First-principles data

Task: estimate the r2SCAN result for an In atom (bonded to 6 O; 3.08 Å from the defect) at an O vacancy (charge +2; the missing O was bonded to 4 In; nearest metals In at 2.4 Å, In at 2.4 Å, In at 2.4 Å, In at 2.5 Å and In at 3.1 Å) in amorphous In2O3 (remark: not checked against measurements; a learned potential made the glass; without the cell's charged background, about 0.2 eV higher per unit of positive charge; with the core hole its sign may differ).
Answer: initial-state ΔBE(In 1s) vs. the In mean in the defect-free film -0.06 eV and In 1s binding energy shift without final-state effects, relative to the same atom in the absence of the defect 0.05 eV

Task: estimate the r2SCAN result for an In atom (bonded to 4 O; to 5 O without the defect; 2.46 Å from the defect) at an O vacancy with one H 3.3 Å away (charge -1; as H on metal; the missing O was bonded to 3 In and 1 Zn; the metals nearest to the vacant site are In at 1.7 Å, In at 2.1 Å, In at 2.5 Å, In at 2.7 Å and Zn at 3.7 Å) in amorphous In-Ga-Zn-O (In:Ga:Zn = 3:1:2) (remark: not checked against measurements; a learned potential made the glass; it may ionize in a larger cell; metals trap two of the electrons, and in HSE06 such forms are almost never as stable as charge +1; without the cell's charged background, about 0.2 eV higher per unit of positive charge; with the core hole its sign may differ).
Answer: initial-state ΔBE(In 1s) vs. the In mean in the defect-free film -0.05 eV and In 1s binding energy shift without final-state effects, relative to the same atom in the absence of the defect 0.05 eV

Q: What does r2SCAN give for an In atom (bonded to 6 O; 3.79 Å from the defect) at an O vacancy (charge 0; the missing O was bonded to 3 In; nearest metals In at 1.7 Å, In at 2.1 Å, In at 3.4 Å, In at 3.6 Å and In at 3.8 Å) in amorphous InZnO_x (In/Zn = 2/1) (remark: not checked against measurements; a learned potential made the glass; it may ionize in a larger cell; with the core hole its sign may differ)?
A: The initial-state ΔBE(In 1s) vs. the In mean in the defect-free film is 0.07 eV and the In 1s binding energy shift without final-state effects, relative to the same atom in the absence of the defect is -0.08 eV.

Task: estimate the r2SCAN result for an In atom (bonded to 5 O; 2.67 Å from the defect) at interstitial H (charge -1; as a hydroxyl; nearest metals In at 2.3 Å, Zn at 2.4 Å, In at 2.5 Å, In at 2.7 Å and In at 2.9 Å) in amorphous In-Ga-Zn-O (In:Ga:Zn = 10:1:1) (remark: not checked against measurements; a learned potential made the glass; it may ionize in a larger cell; metals trap two of the electrons, and in HSE06 such forms are almost never as stable as charge +1; includes a lasting rearrangement of the glass; without the cell's charged background, about 0.2 eV higher per unit of positive charge; with the core hole its sign may differ).
Answer: initial-state ΔBE(In 1s) vs. the In mean in the defect-free film 0.18 eV and In 1s binding energy shift without final-state effects, relative to the same atom in the absence of the defect 0.10 eV

Task: estimate the r2SCAN result for an In atom (bonded to 4 O and 1 H; to 5 O without the defect; 1.88 Å from the defect) at interstitial H (charge -1; as H on metal; nearest metals Ga at 1.8 Å, In at 1.9 Å, Zn at 3.0 Å, In at 3.4 Å and In at 3.4 Å) in amorphous In-Ga-Zn-O (In:Ga:Zn = 3:1:1) (remark: not checked against measurements; a learned potential made the glass; usually not the lowest form at this charge; without the cell's charged background, about 0.2 eV higher per unit of positive charge; with the core hole its sign may differ).
Answer: initial-state ΔBE(In 1s) vs. the In mean in the defect-free film 0.15 eV and In 1s binding energy shift without final-state effects, relative to the same atom in the absence of the defect -0.16 eV

Q: What does r2SCAN give for an In atom (bonded to 6 O; 3.70 Å from the defect) at an O vacancy (charge +2; the missing O was bonded to 3 Ga; nearest metals Ga at 1.9 Å, Ga at 1.9 Å, Ga at 2.0 Å, Ga at 3.5 Å and Ga at 3.6 Å) in amorphous InGaO_x (In/Ga = 1/5) (remark: not checked against measurements; a learned potential made the glass; without the cell's charged background, about 0.2 eV higher per unit of positive charge; with the core hole its sign may differ)?
A: The initial-state ΔBE(In 1s) vs. the In mean in the defect-free film is -0.10 eV and the In 1s binding energy shift without final-state effects, relative to the same atom in the absence of the defect is 0.30 eV.

Q: What does r2SCAN give for an In atom (bonded to 5 O; 3.89 Å from the defect) at an O vacancy holding two H (charge 0; as two H on metals; the missing O was bonded to 1 In, 1 Ga and 2 Zn; nearest metals Ga at 1.6 Å, Zn at 1.9 Å, In at 2.5 Å, Zn at 2.7 Å and Zn at 3.4 Å) in amorphous In-Ga-Zn-O (In:Ga:Zn = 4:2:3) (remark: not checked against measurements; a learned potential made the glass; with the core hole its sign may differ)?
A: The initial-state ΔBE(In 1s) vs. the In mean in the defect-free film is 0.01 eV and the In 1s binding energy shift without final-state effects, relative to the same atom in the absence of the defect is -0.10 eV.

Task: estimate the r2SCAN result for an In atom (bonded to 6 O; 3.71 Å from the defect) at an O vacancy holding one H (charge -1; as H on metal; the missing O was bonded to 2 In and 2 Ga; nearest metals In at 1.6 Å, In at 2.0 Å, Ga at 2.2 Å, Ga at 3.0 Å and Ga at 3.3 Å) in amorphous InGaO_x (In/Ga = 2/1) (remark: not checked against measurements; a learned potential made the glass; it may ionize in a larger cell; metals trap two of the electrons, and in HSE06 such forms are almost never as stable as charge +1; includes a lasting rearrangement of the glass; without the cell's charged background, about 0.2 eV higher per unit of positive charge; with the core hole its sign may differ).
Answer: initial-state ΔBE(In 1s) vs. the In mean in the defect-free film 0.01 eV and In 1s binding energy shift without final-state effects, relative to the same atom in the absence of the defect -0.23 eV

Task: estimate the r2SCAN result for an In atom (with a share of the trapped electrons; neighbours O at 2.13, 2.17, 2.19 and 2.45 Å; nearest metal Zn at 2.73 Å; 1.84 Å from the defect) at an O vacancy (charge 0; the missing O was bonded to 2 In and 2 Zn; nearest metals Zn at 1.7 Å, In at 1.8 Å, In at 2.1 Å, Zn at 2.3 Å and Zn at 3.0 Å) in amorphous In-Zn oxide (In:Zn = 1:1) (remark: not checked against measurements; a learned potential made the glass; with the core hole its sign may differ).
Answer: initial-state ΔBE(In 1s) vs. the In mean in the defect-free film 0.20 eV and In 1s binding energy shift without final-state effects, relative to the same atom in the absence of the defect 0.44 eV

Q: What does r2SCAN give for an In atom (bonded to 5 O; to 6 O without the defect; 2.44 Å from the defect) at an O vacancy (charge +2; the missing O was bonded to 2 In and 1 Ga; nearest metals Ga at 2.0 Å, In at 2.4 Å, In at 2.4 Å, Zn at 3.1 Å and Ga at 3.3 Å) in amorphous In-Ga-Zn-O (In:Ga:Zn = 2:1:2) (remark: not checked against measurements; a learned potential made the glass; without the cell's charged background, about 0.2 eV higher per unit of positive charge; with the core hole its sign may differ)?
A: The initial-state ΔBE(In 1s) vs. the In mean in the defect-free film is 0.46 eV and the In 1s binding energy shift without final-state effects, relative to the same atom in the absence of the defect is 0.47 eV.

Task: estimate the r2SCAN result for an In atom (bonded to 5 O; 3.33 Å from the defect) at an O vacancy (charge +2; the missing O was bonded to 1 In and 2 Ga; nearest metals Ga at 1.7 Å, Ga at 2.2 Å, In at 2.3 Å, Zn at 3.1 Å and In at 3.3 Å) in amorphous In-Ga-Zn oxide (In:Ga:Zn = 2:1:1) (remark: not checked against measurements; a learned potential made the glass; includes a lasting rearrangement of the glass; without the cell's charged background, about 0.2 eV higher per unit of positive charge; with the core hole its sign may differ).
Answer: initial-state ΔBE(In 1s) vs. the In mean in the defect-free film -0.35 eV and In 1s binding energy shift without final-state effects, relative to the same atom in the absence of the defect -0.42 eV

Q: What does r2SCAN give for an In atom (bonded to 6 O; 2.88 Å from the defect) at interstitial H (charge -1; as a hydroxyl; nearest metals Ga at 2.5 Å, In at 2.7 Å, In at 2.9 Å, In at 2.9 Å and In at 3.0 Å) in amorphous In-Ga-Zn-O (In:Ga:Zn = 3:2:1) (remark: not checked against measurements; a learned potential made the glass; it may ionize in a larger cell; metals trap two of the electrons, and in HSE06 such forms are almost never as stable as charge +1; includes a lasting rearrangement of the glass; without the cell's charged background, about 0.2 eV higher per unit of positive charge; with the core hole its sign may differ)?
A: The initial-state ΔBE(In 1s) vs. the In mean in the defect-free film is 0.18 eV and the In 1s binding energy shift without final-state effects, relative to the same atom in the absence of the defect is -0.14 eV.

Task: estimate the r2SCAN result for an In atom (bonded to 6 O; 3.20 Å from the defect) at interstitial H (charge -1; as H on metal; nearest metals In at 1.9 Å, Zn at 2.0 Å, In at 2.2 Å, In at 3.2 Å and In at 3.2 Å) in amorphous InZnO_x (In/Zn = 1/2) (remark: not checked against measurements; a learned potential made the glass; usually not the lowest form at this charge; without the cell's charged background, about 0.2 eV higher per unit of positive charge; with the core hole its sign may differ).
Answer: initial-state ΔBE(In 1s) vs. the In mean in the defect-free film -0.14 eV and In 1s binding energy shift without final-state effects, relative to the same atom in the absence of the defect -0.11 eV

Q: What does r2SCAN give for an In atom (bonded to 6 O; 3.02 Å from the defect) at interstitial H (charge +1; as a hydroxyl; nearest metals Zn at 2.6 Å, In at 2.6 Å, In at 2.7 Å, In at 2.7 Å and In at 2.8 Å) in amorphous In-Ga-Zn-O (In:Ga:Zn = 5:1:3) (remark: not checked against measurements; a learned potential made the glass; without the cell's charged background, about 0.2 eV higher per unit of positive charge; with the core hole its sign may differ)?
A: The initial-state ΔBE(In 1s) vs. the In mean in the defect-free film is 0.25 eV and the In 1s binding energy shift without final-state effects, relative to the same atom in the absence of the defect is 0.06 eV.

Task: estimate the r2SCAN result for an In atom (bonded to 5 O; 3.58 Å from the defect) at an O vacancy (charge +2; the missing O was bonded to 4 Zn; nearest metals Zn at 1.9 Å, Zn at 2.2 Å, Zn at 2.5 Å, Zn at 2.5 Å and Zn at 3.3 Å) in amorphous InZnO_x (In/Zn = 1/5) (remark: not checked against measurements; a learned potential made the glass; without the cell's charged background, about 0.2 eV higher per unit of positive charge; with the core hole its sign may differ).
Answer: initial-state ΔBE(In 1s) vs. the In mean in the defect-free film 0.20 eV and In 1s binding energy shift without final-state effects, relative to the same atom in the absence of the defect 0.08 eV

Q: What does r2SCAN give for an In atom (bonded to 6 O; 3.84 Å from the defect) at an O vacancy holding one H (charge +1; as H on metal; the missing O was bonded to 4 In; nearest metals In at 2.1 Å, In at 2.2 Å, In at 2.3 Å, In at 2.8 Å and In at 3.8 Å) in amorphous In-Ga-Zn-O (In:Ga:Zn = 4:1:1) (remark: not checked against measurements; a learned potential made the glass; without the cell's charged background, about 0.2 eV higher per unit of positive charge; with the core hole its sign may differ)?
A: The initial-state ΔBE(In 1s) vs. the In mean in the defect-free film is -0.13 eV and the In 1s binding energy shift without final-state effects, relative to the same atom in the absence of the defect is 0.14 eV.

Q: What does r2SCAN give for an In atom (bonded to 5 O; 3.58 Å from the defect) at interstitial H (charge -1; as H on metal; nearest metals Ga at 1.7 Å, Ga at 1.8 Å, Ga at 2.7 Å, Ga at 2.9 Å and Zn at 3.2 Å) in amorphous In-Ga-Zn-O (In:Ga:Zn = 1:4:1) (remark: not checked against measurements; a learned potential made the glass; usually not the lowest form at this charge; without the cell's charged background, about 0.2 eV higher per unit of positive charge; with the core hole its sign may differ)?
A: The initial-state ΔBE(In 1s) vs. the In mean in the defect-free film is -0.14 eV and the In 1s binding energy shift without final-state effects, relative to the same atom in the absence of the defect is 0.00 eV.

Q: What does r2SCAN give for an In atom (bonded to 5 O; to 6 O without the defect; 3.63 Å from the defect) at interstitial H (charge -1; as H on metal; nearest metals In at 1.8 Å, In at 2.1 Å, Ga at 2.7 Å, Ga at 2.8 Å and In at 3.2 Å) in amorphous In-Ga-Zn oxide (In:Ga:Zn = 2:3:1) (remark: not checked against measurements; a learned potential made the glass; the structure isn't a minimum in HSE06; usually not the lowest form at this charge; includes a lasting rearrangement of the glass; without the cell's charged background, about 0.2 eV higher per unit of positive charge; with the core hole its sign may differ)?
A: The initial-state ΔBE(In 1s) vs. the In mean in the defect-free film is -0.32 eV and the In 1s binding energy shift without final-state effects, relative to the same atom in the absence of the defect is -0.06 eV.

Task: estimate the r2SCAN result for an In atom (bonded to 7 O; 3.45 Å from the defect) at an O vacancy holding two H (charge +2; as one H on metal and a hydroxyl; the missing O was bonded to 2 Ga; nearest metals Ga at 1.8 Å, Ga at 2.0 Å, Ga at 2.7 Å, In at 3.3 Å and In at 3.5 Å) in amorphous In-Ga oxide (In:Ga = 1:2) (remark: not checked against measurements; a learned potential made the glass; without the cell's charged background, about 0.2 eV higher per unit of positive charge; with the core hole its sign may differ).
Answer: initial-state ΔBE(In 1s) vs. the In mean in the defect-free film -0.06 eV and In 1s binding energy shift without final-state effects, relative to the same atom in the absence of the defect 0.05 eV

Task: estimate the r2SCAN result for an In atom (bonded to 5 O; 3.79 Å from the defect) at interstitial H (charge -1; as H on metal; nearest metals In at 1.9 Å, In at 2.0 Å, In at 2.9 Å, In at 3.1 Å and In at 3.3 Å) in amorphous InZnO_x (In/Zn = 5/1) (remark: not checked against measurements; a learned potential made the glass; usually not the lowest form at this charge; includes a lasting rearrangement of the glass; without the cell's charged background, about 0.2 eV higher per unit of positive charge; with the core hole its sign may differ).
Answer: initial-state ΔBE(In 1s) vs. the In mean in the defect-free film 0.25 eV and In 1s binding energy shift without final-state effects, relative to the same atom in the absence of the defect -0.10 eV

Q: What does r2SCAN give for an In atom (bonded to 6 O; to 5 O without the defect; 2.52 Å from the defect) at interstitial H (charge +1; as a hydroxyl; nearest metals Ga at 2.5 Å, In at 2.5 Å, Ga at 2.7 Å, In at 2.7 Å and Ga at 3.0 Å) in amorphous InGaO_x (In/Ga = 3/1) (remark: not checked against measurements; a learned potential made the glass; includes a lasting rearrangement of the glass; without the cell's charged background, about 0.2 eV higher per unit of positive charge; with the core hole its sign may differ)?
A: The initial-state ΔBE(In 1s) vs. the In mean in the defect-free film is 0.51 eV and the In 1s binding energy shift without final-state effects, relative to the same atom in the absence of the defect is 0.30 eV.

Q: What does r2SCAN give for an In atom (bonded to 6 O; 2.82 Å from the defect) at interstitial H (charge -1; as a hydroxyl; nearest metals Zn at 2.3 Å, In at 2.5 Å, Zn at 2.6 Å, In at 2.8 Å and In at 2.8 Å) in amorphous In-Ga-Zn oxide (In:Ga:Zn = 2:1:3) (remark: not checked against measurements; a learned potential made the glass; it may ionize in a larger cell; metals trap two of the electrons, and in HSE06 such forms are almost never as stable as charge +1; without the cell's charged background, about 0.2 eV higher per unit of positive charge; with the core hole its sign may differ)?
A: The initial-state ΔBE(In 1s) vs. the In mean in the defect-free film is -0.65 eV and the In 1s binding energy shift without final-state effects, relative to the same atom in the absence of the defect is 0.10 eV.

Task: estimate the r2SCAN result for an In atom (bonded to 6 O; to 7 O without the defect; 3.11 Å from the defect) at an O vacancy (charge 0; the missing O was bonded to 2 In and 1 Ga; nearest metals In at 1.4 Å, In at 2.3 Å, Ga at 2.4 Å, In at 3.1 Å and Zn at 3.2 Å) in melt-quenched amorphous InGaZnO₄ (quench rate 3 K/ps) (remark: not checked against measurements; a learned potential made the glass; with the core hole its sign may differ).
Answer: initial-state ΔBE(In 1s) vs. the In mean in the defect-free film 0.46 eV and In 1s binding energy shift without final-state effects, relative to the same atom in the absence of the defect -0.02 eV

Task: estimate the r2SCAN result for an In atom (bonded to 6 O; 2.70 Å from the defect) at an O vacancy holding two H (charge +2; as one H on metal and a hydroxyl; the missing O was bonded to 4 Zn; nearest metals Zn at 1.9 Å, Zn at 1.9 Å, Zn at 2.0 Å, Zn at 2.0 Å and Ga at 3.6 Å) in amorphous In-Ga-Zn-O (In:Ga:Zn = 5:1:6) (remark: not checked against measurements; a learned potential made the glass; without the cell's charged background, about 0.2 eV higher per unit of positive charge; with the core hole its sign may differ).
Answer: initial-state ΔBE(In 1s) vs. the In mean in the defect-free film 0.51 eV and In 1s binding energy shift without final-state effects, relative to the same atom in the absence of the defect 0.17 eV